Calculated properties

compound & space group & system & theory & result \\
\hline
Pd6ZnSb & P4/mmm & - & DFT-r2SCAN & plasma frequency 3.85 eV; rms Fermi velocity 3.50 ×10⁵ m/s; resistivity times mean free path 13.5 ×10⁻¹⁶ Ω m²; lowest plasma frequency 3.71 eV; highest plasma frequency 4.12 eV; resistivity times mean free path along best axis 11.4 ×10⁻¹⁶ Ω m² \\
hexagonal LaIrGe & P6$_3$/mmc, no. 194 & - & DFT-r2SCAN & absorption of a small sphere in water (400 to 700 nm) 17 μm²/μm³; absorption of a small sphere in water (700 to 1350 nm) 6.8 μm²/μm³ \\
TaFeP & Pnma & 57Fe Mössbauer spectrum & DFT-r2SCAN & isomer shift against α-iron (Fe) 0.22 mm/s; quadrupole splitting (Fe) 0.37 mm/s; field gradient Vzz (Fe) 2.01 ×10²¹ V/m²; field gradient's asymmetry (Fe) 0.81 \\
SrCa4Zn5 & P4/mmm & - & DFT-r2SCAN & unscreened plasma energy of free electrons 5.53 eV; least unscreened plasma energy over polarisations 4.92 eV; lowest plasmon 9.56 eV; plasmonic quality −ε1/ε2 at 633 nm 0.27; sunlight absorbed by an opaque piece 30 %; daylight through a 10 nm film 37 % \\
monoclinic CsCu$_2$BrCl$_2$ & P2$_1$/m, no. 11 & - & r²SCAN+rVV10 & energy above hull 12 meV/atom; cohesive energy 3.32 eV/atom; density 4.46 g/cm³ \\
cubic BaSrAgSb & F-43m, no. 216 & - & r²SCAN+rVV10 & elastic constant (C11) 69.1 GPa; elastic constant (C12) 18.6 GPa; elastic constant (C44) 19.3 GPa \\
Ca2Cu3Zn2 & C2/m & - & DFT-r2SCAN & elastic constant (C44) 45.4 GPa; elastic constant (C55) 21.4 GPa; elastic constant (C66) 12.3 GPa; elastic constant (C15) -9.5 GPa; elastic constant (C25) 10.4 GPa; elastic constant (C35) 12.1 GPa \\
La6UO12 & R-3 & - & DFT-r2SCAN & bulk over shear modulus 2.39; longitudinal sound speed 5.47 km/s; transverse sound speed 2.83 km/s; mean sound speed 3.17 km/s; Debye temperature 370 K; minimum lattice thermal conductivity 0.95 W/(m K) \\
triclinic CuCd$_2$V$_2$O$_8$ & P-1, no. 2 & - & r²SCAN+U & nearest neighbours (V–O) 1.69 Å; nearest neighbours (Cu–O) 1.92 Å; nearest neighbours (Cd–O) 2.19 Å \\
rhombohedral KCeON & R3m, no. 160 & - & DFT-HSE06 & calculated band gap 3.21 eV \\
monoclinic TlCdO(AsO$_4$) & C2/c, no. 15 & - & r²SCAN shifted to the HSE06 gap & refractive index at 589 nm (nearly perpendicular to the bc plane) 1.96; refractive index at 589 nm (along b) 2.05; refractive index at 589 nm (at 4° from c) 2.07 \\
trigonal SrMg$_2$N$_2$ & P-3m1, no. 164 & - & DFT-r2SCAN & mean Bader charge (Sr) 1.39 e; mean Bader charge (Mg) 1.64 e; mean Bader charge (N) -2.34 e \\
orthorhombic zirconium monogermanide & Cmcm, no. 63 & - & DFT-r2SCAN & elastic constant (C11) 204 GPa; elastic constant (C12) 66.4 GPa; elastic constant (C13) 114 GPa; elastic constant (C22) 279 GPa; elastic constant (C23) 66.4 GPa; elastic constant (C33) 206 GPa \\
orthorhombic ScHf$_2$Fe$_4$Ge$_4$ & Immm, no. 71 & - & DFT-r2SCAN & net magnetic moment 0.00 μB/atom \\
BaPt4Ga6 & P-6m2 & - & DFT-r2SCAN & elastic constant (C11) 179 GPa; elastic constant (C12) 84.7 GPa; elastic constant (C13) 110 GPa; elastic constant (C33) 167 GPa; elastic constant (C44) 52.0 GPa \\
zavaritskite (bismuth oxyfluoride) & - & - & DFT-r2SCAN & field gradient Vzz (Bi) -27.5 ×10²¹ V/m²; field gradient's asymmetry (Bi) 0.00; quadrupole coupling size (Bi) 281 MHz; highest NQR line (Bi) 46.8 MHz; field gradient Vzz (O) 1.66 ×10²¹ V/m²; field gradient's asymmetry (O) 0.00 \\
Au$_{4}$CuMg & C2/m & - & DFT-r2SCAN & formation energy -0.25 eV/atom \\
Sr2ZrIrO6 & P21/c & - & DFT-r2SCAN & plasma frequency 1.91 eV; rms Fermi velocity 2.28 ×10⁵ m/s; resistivity times mean free path 32.6 ×10⁻¹⁶ Ω m²; lowest plasma frequency 1.86 eV; highest plasma frequency 1.98 eV; resistivity times mean free path along best axis 30.5 ×10⁻¹⁶ Ω m² \\
monoclinic Y$_2$RhAl & P2$_1$/m, no. 11 & - & DFT-r2SCAN & interband ε2 (0.5 eV) 67; interband ε2 (0.75 eV) 58; interband ε2 (1 eV) 46; interband ε2 (1.25 eV) 33; interband ε2 (1.5 eV) 27; interband ε2 (2 eV) 13 \\
SrLaAgTe3 & C2/m & - & r²SCAN+rVV10 & distance to the next valence band 0.13 eV \\
Na2PdSiP2 & Ibam & - & DFT-r2SCAN & energy above hull 91 meV/atom; cohesive energy 3.43 eV/atom; density 3.71 g/cm³ \\
triclinic C$_{19}$H$_{16}$F$_4$O & P-1, no. 2 & - & r²SCAN+rVV10 shifted to the HSE06 gap & refractive index at long wavelengths 1.80; electronic permittivity 3.26; refractive index at 589 nm 1.90; birefringence at long wavelengths 0.633; birefringence at 589 nm 0.820; onset of direct absorption at 1 per μm 3.57 eV \\
tetragonal RbNaTl$_2$Cl$_8$ & I-4, no. 82 & - & DFT-HSE06 & calculated least direct gap 3.51 eV; calculated band gap with spin-orbit coupling 3.50 eV; calculated least direct gap with spin-orbit coupling 3.50 eV \\
monoclinic CdPdCl$_4$ & P2$_1$/c, no. 14 & - & r²SCAN+rVV10 & hole density of states mass 5.1 m_e; effective density of valence states at 300 K 2.9e+20 per cm³; distance to the next valence band 0.00 eV \\